SrHfAu2 in P4/mmm (on the lattice of SrHfPd2) was studied in OFR2 (remark: doubtful), where its average Fermi velocity equals 4.034 10⁵ m/s. the Al-Pb compound Al$_{6}$Pb$_{5}$ in R-3c was studied in r²SCAN+rVV10, where its volume per atom equals 26.7 A^3/atom. the potassium copper silver carbide K$_{3}$CuAg$_{2}$C$_{6}$ in C2/m was studied in PBEsol (remark: doubtful: it relaxed to a cell whose proportions differ from the given one's by over 8%), where its electron effective mass equals 0.54 m₀. the Co-Al compound CoAl$_{7}$ in Fm-3m was studied in HSE06, where its density of states within about 0.2 eV of the Fermi energy equals 0.374 states/eV per atom. Within HSE06+D3(BJ), Ti$_{2}$SnSSe$_{5}$ in P3m1 is found to have a computed energy band gap of 0.21 eV. MgAl2Se4 in I-42m was studied in PET-OMat-S+D3(BJ) (machine-learned potential) (remark: without LO-TO splitting), where its top zone-centre optical mode equals 415 1/cm. the Hf-V-Co compound Hf$_{2}$V$_{3}$Co in R-3m (-1% strain applied along the [11-20] axis) was studied in SevenNet-0 (machine-learned potential) (remark: without LO-TO splitting), where its top zone-centre optical mode equals 246 1/cm. Within PET-MAD-S 1.6 (machine-learned potential), Ti4RuPd in P4/mmm (-1% biaxial strain in the (001) plane) is found to have a lowest zone-center optical phonon frequency (negative if imaginary) of 99.37 1/cm. Within PBEsol, Sc3GaC in P63/mmc is found to have a volume per atom of 17.5 A^3/atom. Heusler TiCu$_{2}$Al (ε$_{biax}$ = +1.6% in the (001) plane) was studied in HSE06, where its density of states within about 0.2 eV of the Fermi energy equals 0.341 states/eV per atom, its average Fermi velocity equals 6.285 10⁵ m/s, its total energy per atom referenced to zero strain equals 1.351 meV per atom and its average in-plane stress (σ$_{xx}$ + σ$_{yy}$)/2 (tensile > 0) equals 1.541 GPa. Within LDA, ScMnFe3Co in R3m is found to have a magnetic moment of 1.71 μB/atom. the Zr-Rh-Pt-In compound ZrRhPtIn in I-4m2 was studied in PET-OMat-S (machine-learned potential), where its C44 equals 69.45 GPa, its VRH Poisson's ratio equals 0.332, its polycrystalline P-wave velocity equals 4.525 km/s, its transverse wave speed c$_{T}$ in a polycrystalline solid equals 2.269 km/s and its θ$_{D}$^el equals 291.1 K. the Ta-Nb-Cr-Mo compound TaNb$_{2}$Cr$_{2}$Mo in Cmmm ((010)-plane biaxial strain: +2.4%, cell clamped out of plane) was studied in r2SCAN, where its density of states within about 0.2 eV of the Fermi energy equals 0.822 states/eV per atom, its total energy per atom referenced to zero strain equals 25.96 meV per atom and its average in-plane stress (σ$_{xx}$ + σ$_{yy}$)/2 (tensile > 0) equals 10.53 GPa. Within PET-OMAD-S (machine-learned potential), the Ba-Sr-Pd-Ga compound BaSrPdGa in R3m (6 GPa) (remark: without LO-TO splitting) is found to have a top zone-centre optical mode of 189 1/cm. Within r2SCAN, NaBaAgSnS4 in I-4 (at 1 GPa) is found to have a unit-cell parameter a of 7.084 Å, a lattice parameter c of 8.040 Å, a density of 4.240 g/cm³, a nearest-neighbor distance averaged over all atoms of 2.572 Å, a shortest center-to-vertex distance in the Ba coordination polyhedron of 3.312 Å and a longest Ba bond length in the first coordination shell of 3.332 Å. the Ti-Pt compound Ti$_{5}$Pt in Cmmm was studied in HSE06, where its density of states within about 0.2 eV of the Fermi energy equals 0.769 states/eV per atom. the barium silicide Ba$_{3}$Si$_{5}$ in P-62m was studied in r²SCAN+D3(BJ), where its formation energy from the elements equals -0.46 eV per atom. the Ta-Nb-Ru compound TaNbRu$_{3}$ in Cmcm was studied in PBEsol (remark: without LO-TO splitting), where its top zone-centre optical mode equals 247 1/cm. Within HSE06, the tantalum hafnium carbide Ta$_{3}$HfC$_{4}$ in Pmmm is found to have a density of states within about 0.2 eV of the Fermi energy of 0.261 states/eV per atom, a polycrystalline shear modulus in the Voigt-Reuss-Hill approximation of 237.1 GPa, a polycrystalline Young's modulus (Hill) of 571.9 GPa, a VRH Poisson's ratio of 0.206, a polycrystalline P-wave velocity of 6.737 km/s and a transverse wave speed c$_{T}$ in a polycrystalline solid of 4.099 km/s. WIr2Ni in I4/mmm was studied in HISS, where its computed energy band gap equals 0.00 eV. Within PET-OMAD-S (machine-learned potential), the cadmium mercury zinc telluride CdHgZn$_{2}$Te$_{4}$ in I-4 is found to have a volume per atom of 31.0 A^3/atom. Within optB88-vdW, the Ru-Cu compound RuCu$_{5}$ in R32 (remark: doubtful: it includes the strain energy of another functional's geometry) is found to have a formation energy from the elements of 0.21 eV per atom. Within r²SCAN+SOC, InB$_{4}$P$_{3}$As$_{2}$ in I-4m2 is found to have a density of states within about 0.2 eV of the Fermi energy of 0.236 states/eV per atom. the potassium sodium zinc hydride KNa$_{2}$ZnH$_{5}$ in Immm (ε$_{biax}$ = -1.5% in the (001) plane) was studied in PET-MAD-S 1.6 (machine-learned potential), where its volume per atom equals 12.4 A^3/atom.